Simulation summary

* SnSc6SiO2 in Fm-3m, no. 225: MACE-MPA-0 (machine-learned potential) transverse speed of sound in a polycrystal 3.356 km/s, elastic Debye temperature 430.0 K
* Al3NP2 in Imm2, no. 44: GGA-PBEsol transverse speed of sound in a polycrystal 4.663 km/s, elastic Debye temperature 608.2 K
* AlGa3N2P2 in Cmm2, no. 35: HSE06 hybrid DFT transverse speed of sound in a polycrystal 4.096 km/s, elastic Debye temperature 545.6 K
* Fe2Mn4Si3Ge3 in Imm2, no. 44: SevenNet-0 (machine-learned potential) transverse speed of sound in a polycrystal 2.679 km/s, elastic Debye temperature 370.9 K
* Al2S2Se in Imm2, no. 44: GGA-PBEsol transverse speed of sound in a polycrystal 2.643 km/s, elastic Debye temperature 310.3 K
* B5N4Sb in I-4, no. 82: r2SCAN meta-GGA transverse speed of sound in a polycrystal 6.255 km/s, elastic Debye temperature 1024 K
* AgNi5 in P4/mmm, no. 123: GGA-PBEsol transverse speed of sound in a polycrystal 2.891 km/s, elastic Debye temperature 427.6 K
* Cu4AlGaS6 in Cm: MACE-MPA-0 (machine-learned potential) transverse speed of sound in a polycrystal 2.525 km/s, elastic Debye temperature 318.5 K
* Sr3ZnCuO5 in Imm2: GGA-PBEsol transverse speed of sound in a polycrystal 3.220 km/s, elastic Debye temperature 443.4 K
* Be2Cd2S3Se in Amm2, no. 38: GGA-PBEsol transverse speed of sound in a polycrystal 2.624 km/s, elastic Debye temperature 324.2 K
* CdZnK2STe2 in Cm, no. 8: PET-OMAD-S (machine-learned potential) transverse speed of sound in a polycrystal 1.426 km/s, elastic Debye temperature 151.6 K
* SrBaSi4 in C2221, no. 20: GGA-PBEsol transverse speed of sound in a polycrystal 2.968 km/s, elastic Debye temperature 341.8 K
* CuCoWTi in Pmmm, no. 47: HSE06 hybrid DFT transverse speed of sound in a polycrystal 2.577 km/s, elastic Debye temperature 365.3 K
* ThCdK2S4 in P2/m, no. 10: GGA-PBEsol transverse speed of sound in a polycrystal 2.079 km/s, elastic Debye temperature 234.2 K
* Al2GaInP4 in Amm2, no. 38: r2SCAN meta-GGA transverse speed of sound in a polycrystal 3.693 km/s, elastic Debye temperature 438.6 K
* Ca3SrBa2As6 in R32, no. 155: BEEF-vdW transverse speed of sound in a polycrystal 2.373 km/s, elastic Debye temperature 248.2 K
* Sc2Ag2S3Se in C2, no. 5: GGA-PBEsol transverse speed of sound in a polycrystal 1.398 km/s, elastic Debye temperature 164.2 K
* AgPdRhZr in Pmmm, no. 47: HSE06 hybrid DFT transverse speed of sound in a polycrystal 2.747 km/s, elastic Debye temperature 361.3 K
* CaZnGa4O8 in F-43m: PET-MAD-S 1.6 (machine-learned potential) transverse speed of sound in a polycrystal 3.114 km/s, elastic Debye temperature 468.7 K
* Mg2Co3As in R-3m: GGA-PBEsol transverse speed of sound in a polycrystal 3.418 km/s, elastic Debye temperature 480.6 K
* AgKCsSb in Ama2, no. 40: PET-OMat-S+D3(BJ) (machine-learned potential) transverse speed of sound in a polycrystal 1.395 km/s, elastic Debye temperature 138.4 K
* Sn2Ge2RuP4 in P1, no. 1: PET-MAD-S 1.6 (machine-learned potential) transverse speed of sound in a polycrystal 3.261 km/s, elastic Debye temperature 395.8 K
* TlRb2Gd3S6 in C2/m, no. 12: PET-OMat-S (machine-learned potential) transverse speed of sound in a polycrystal 2.223 km/s, elastic Debye temperature 242.1 K
* Cd2Mg3ZnSe6 in P1: r2SCAN meta-GGA transverse speed of sound in a polycrystal 2.038 km/s, elastic Debye temperature 228.8 K